r²SCAN+rVV10 predicts that CsHoMgCl6 in P312 has a quadrupole coupling size (Mg) of 0.642 MHz, a highest NQR line (Mg) of 0.193 MHz, a field gradient Vzz (Cl) of -4.08 ×10²¹ V/m², a field gradient's asymmetry (Cl) of 0.46, a quadrupole coupling size (Cl) of 8.06 MHz and a highest NQR line (Cl) of 4.17 MHz.
DFT (r2SCAN) gives monoclinic Mg3RhIn3 in C2/m, No. 12 a resistivity times mean free path along worst axis of 29.0 ×10⁻¹⁶ Ω m².
r²SCAN+U+rVV10 gives orthorhombic LiTl2MnBr5 in Cmc21, No. 36 a field gradient Vzz (Li) of 0.091 ×10²¹ V/m², a field gradient's asymmetry (Li) of 0.52, a quadrupole coupling size (Li) of 0.088 MHz, a highest NQR line (Li) of 0.046 MHz, a field gradient Vzz (Mn) of -1.84 ×10²¹ V/m² and a field gradient's asymmetry (Mn) of 0.90.
hybrid DFT (HSE06) predicts that rhombohedral LiTlPb2Br6 in R3, No. 146 has a theoretical least direct gap of 3.44 eV, a theoretical band gap with spin-orbit coupling of 2.48 eV and a theoretical least direct gap with spin-orbit coupling of 2.52 eV.
r²SCAN+rVV10 shifted to the HSE06 gap gives rhombohedral Cs3GaU3S8 in R-3m, No. 166 a refractive index at long wavelengths of 2.59, an electronic permittivity of 6.73, a refractive index at 589 nm of 1.89, a birefringence at long wavelengths of 0.639, a birefringence at 589 nm of 0.525 and an onset of direct absorption at 1 per μm of 1.37 eV.
DFT (r2SCAN) gives VPtGe in P21/m a net magnetic moment of 0.0 μB/atom.
hybrid DFT (HSE06) gives orthorhombic Y3AlSe6 in Cmc21, No. 36 a theoretical band gap of 2.6 eV.
DFT (r2SCAN) predicts that monoclinic Au5Sb in C2/m, No. 12 has a states at the Fermi level of 0.36 per eV per atom.
DFT (r2SCAN) predicts that tetragonal Ti3TaCo2 in P4/mmm, No. 123 has a resistivity times mean free path along worst axis of 22.9 ×10⁻¹⁶ Ω m² and a spin polarisation of current of 2 %.
DFT (r2SCAN) predicts that La3Zn2Ga4 in C2/m has a mean Bader basin volume (La) of 24.1 Å³, a mean Bader basin volume (Zn) of 20.8 Å³ and a mean Bader basin volume (Ga) of 25.1 Å³.
r²SCAN+rVV10 predicts that monoclinic CrTi2S6 in C2/m, No. 12 has a shear modulus of 18.2 GPa, a Young's modulus of 47.5 GPa, a Poisson ratio of 0.30, a density of 3.27 g/cm³, a hydrostatic bulk modulus of 32.0 GPa and a universal anisotropy index of 9.4.
DFT (r2SCAN) gives orthorhombic La2Pd9Sb3 in Cmcm, No. 63 a states at the Fermi level of 0.45 per eV per atom.
DFT (r2SCAN) predicts that orthorhombic GdPS in Pnma, No. 62 has a net magnetic moment of 0.0 μB/atom.
DFT (r2SCAN) predicts that trigonal Hf2ZrRh3 in P-3m1, No. 164 has an interband ε2 (0.5 eV) of 125, an interband ε2 (0.75 eV) of 63, an interband ε2 (1 eV) of 36, an interband ε2 (1.25 eV) of 21, an interband ε2 (1.5 eV) of 18 and an interband ε2 (2 eV) of 13.
DFT (r2SCAN) predicts that orthorhombic MgRuB4 in Pbam, No. 55 has a permittivity at 633 nm (ε1) of 7.8 and a permittivity at 633 nm (ε2) of 16.
r²SCAN+rVV10 gives triclinic C16H10AgF6N4O2Sb in P-1, No. 2 a mean Bader charge (F) of -0.73 e.
DFT (r2SCAN) predicts that orthorhombic NiPt2Zn in Cmmm, No. 65 (remark: metallic, and in good metals electrons carry most of the heat) has an electronic thermal conductivity by Wiedemann Franz at 300 K of 78 W/(m K), a bulk over shear modulus of 2.55, a longitudinal sound speed of 4.55 km/s, a transverse sound speed of 2.31 km/s, a mean sound speed of 2.59 km/s, a Debye temperature of 323 K and a minimum lattice thermal conductivity of 0.90 W/(m K).
DFT (r2SCAN) gives orthorhombic Pt3In2Sn in Cmcm, No. 63 an interband ε2 (0.5 eV) of 40, an interband ε2 (0.75 eV) of 14, an interband ε2 (1 eV) of 10, an interband ε2 (1.25 eV) of 15, an interband ε2 (1.5 eV) of 18 and an interband ε2 (2 eV) of 11.
DFT (r2SCAN) gives monoclinic CaLa3Ir in C2, No. 5 a net magnetic moment of 0.1 μB/atom.
DFT (r2SCAN) gives monoclinic SrAg3In9 in C2/m, No. 12 an interband ε2 (3 eV) of 7.8 and an interband ε2 (5 eV) of 2.0.
DFT (r2SCAN) predicts that tetragonal Ta2NbFe3 in P4/mmm, No. 123 has a net magnetic moment of 0.5 μB/atom.
r²SCAN+U predicts that Sr2NpO4 in Pbam has a formation energy of -3.4 eV/atom.
DFT (r2SCAN) predicts that Ca2ScRh5B2 in P4/mbm has a unscreened plasma energy of free electrons of 4.01 eV, a least unscreened plasma energy over polarisations of 3.92 eV, a lowest plasmon of 12.53 eV, a plasmonic quality −ε1/ε2 at 633 nm of 0.10, a sunlight absorbed by an opaque piece of 43 % and a daylight through a 10 nm film of 33 %.
DFT (r2SCAN) predicts that orthorhombic Sc2GaGe2 in Immm, No. 71 has a mean Bader basin volume (Sc) of 12.0 Å³, a mean Bader basin volume (Ga) of 20.1 Å³ and a mean Bader basin volume (Ge) of 24.4 Å³.
DFT (r2SCAN) gives Ca2Ni3 in Immm a width of hyperbolic range of 0.00 eV and a mean interband ε2 from 800 to 2500 nm of 28.
DFT (r2SCAN) predicts that cubic Ba2CaRhO6 in Fm-3m, No. 225 has a mean electron effective mass of 1.00 m_e.
r²SCAN+rVV10 gives rhombohedral PaOTeBr in R3m, No. 160 a volume of 25 Å³/atom.
r²SCAN+rVV10 shifted to the HSE06 gap gives monoclinic CuMg2Cl6 in C2/m, No. 12 a theoretical onset above band gap of 0.16 eV, an onset of direct absorption at 10 per μm of 2.50 eV, a direct absorption at 589 nm of 0.00 per μm and an efficiency of an ideal solar cell 0.5 μm thick by direct absorption of 12.5 %.
r²SCAN+rVV10 predicts that rhombohedral K2AgEuCl6 in R-3m, No. 166 has a site moments (Ag) of -0.14 μB, a site moments (Eu) of 6.27 μB and a site moments (Cl) of -0.04 μB.
DFT (r2SCAN) gives monoclinic K2Ti4O9 in C2/m, No. 12 a mean Bader basin volume (K) of 19.2 Å³, a mean Bader basin volume (Ti) of 7.1 Å³ and a mean Bader basin volume (O) of 14.5 Å³.
r²SCAN+rVV10 predicts that monoclinic KTaCl6 in C2/c, No. 15 has a hole mass (normal to the bc plane) of 3.5 m_e, a hole mass (along c) of 6.8 m_e and a hole mass (along b) of 7.9 m_e.
DFT (r2SCAN) gives orthorhombic YMg4Zn in Pmma, No. 51 a field gradient Vzz (Y) of 3.94 ×10²¹ V/m², a field gradient's asymmetry (Y) of 0.31, a field gradient Vzz (Zn) of -2.42 ×10²¹ V/m², a field gradient's asymmetry (Zn) of 0.17, a quadrupole coupling size (Zn) of 7.14 MHz and a highest NQR line (Zn) of 2.13 MHz.